Simulation summary

Within r2SCAN, Hf7IrO16 (hafnium iridium oxide) (#1) is found to have an atomic volume of 11.2 Å³ per atom.